Simulation summary

According to r2SCAN, chalcopyrite LiGaTe2 (I-42d, No. 122) has an electronic permittivity by r2SCAN of 6.66.
According to r2SCAN, MgInAlS4 (R3m) has a density of 3.08 g/cm³, an energy above competing phases of 43 meV/atom and a cohesive energy of 3.97 eV/atom.
According to G0W0 from r2SCAN (with r2SCAN's spin-orbit coupling added), Cd2TaN3 (Cmc21) has a theoretical least direct gap by G0W0 with spin-orbit coupling of 2.91 eV and a theoretical excess of the least direct gap over the band gap by G0W0 with spin-orbit coupling of 0.73 eV.
According to r2SCAN, orthorhombic Ca2Si (Pnma, No. 62) has a shear modulus of 24 GPa and a Young's modulus of 60 GPa.
At the r2SCAN level, Ag3IO6 (C2/m, No. 12) shows a shear modulus of 20 GPa and a Young's modulus of 56 GPa.
According to r2SCAN+U, LuCuO3 (Pnma, No. 62) has a bulk modulus of 152 GPa.
At the r2SCAN level, Mg2Ti2WN5 (P63/mmc, No. 194) shows a ratio of the second-greatest to the greatest of the three principal plasma energies of 1, a share of sunlight that a flat surface absorbs of 65 %, a transmittance of daylight through a film 10 nm thick of 58 %, a plasmonic quality −ε1/ε2 at 633 nm of 0.00, a reflectance at 633 nm of 29 % and a contrast of the reflectance between polarisations at 633 nm of 1 points.
At the r2SCAN+rVV10 level, the (110) surface plane of LiScAu (Cmcm, No. 63) shows a surface energy of 1.12 J/m².
According to r2SCAN, CaMg5Ta2O2N6 (Imm2, No. 44) has a density of 6.24 g/cm³, an energy above competing phases of 123 meV/atom and a cohesive energy of 5.45 eV/atom.
According to Boltzmann equation in PET-MAD, on a structure that the potential relaxed and DFT didn't, GaAl2As3 (I-4m2, No. 119) (temperature: 300) has a share of the lattice thermal conductivity that is tunnelling between modes at 300 K by the Boltzmann equation in a learned potential of 0.13 %, a share of the heat-carrying phonons' scattering that is by four-phonon collisions at 300 K by the Boltzmann equation in a learned potential of 11.9 %, a free path beyond which half of the heat is carried at 300 K by the Boltzmann equation in a learned potential of 289.3 nm, a lattice thermal conductivity along a at 300 K by the Boltzmann equation in a learned potential of 44.14 W/(m K), a lattice thermal conductivity along b at 300 K by the Boltzmann equation in a learned potential of 44.14 W/(m K) and a lattice thermal conductivity along c at 300 K by the Boltzmann equation in a learned potential of 34.09 W/(m K).
At the perturbation theory (r2SCAN) level, Ba3BN3 (P212121, No. 19) (temperature: 900, bands: hse06, carriers: electrons, doping: 19) shows an electronic permittivity, as AMSET was given it of 5.5.
According to Boltzmann equation in r2SCAN, Zn3P2 (Ia-3, No. 206) (temperature: 300) has a mean width of the phonons, as a share of their frequency, in r2SCAN at 300 K of 8.2 %.
At the r2SCAN level, MgBeBN (P63/mmc, No. 194) shows a density of 2.89 g/cm³, an energy above competing phases of 41 meV/atom, a cohesive energy of 4.91 eV/atom and a states at Fermi level of 0.08 per eV per atom.
At the PBEsol level, spinel MgRh2O4 (Fd-3m, No. 227) (temperature: 300) shows a lattice thermal conductivity in its best direction at 300 K by the Boltzmann equation in PBEsol of 45.56 W/(m K), a mean lattice thermal conductivity with one isotope of each element at 300 K by the Boltzmann equation in PBEsol of 45.79 W/(m K), a share of the heat-carrying phonons' scattering that is by four-phonon collisions at 300 K by the Boltzmann equation in PBEsol of 3.1 %, a free path beyond which half of the heat is carried at 300 K by the Boltzmann equation in PBEsol of 150.2 nm, a lattice thermal conductivity along a at 300 K by the Boltzmann equation in PBEsol of 45.56 W/(m K) and a lattice thermal conductivity along b at 300 K by the Boltzmann equation in PBEsol of 45.56 W/(m K).
According to r2SCAN, BaNi2P4 (Immm, No. 71) has a volume of 17.5 Å³ per atom.
At the r2SCAN level, the (100) surface of SrOs3RhB4 (Pc) shows a surface energy of 2.03 J/m².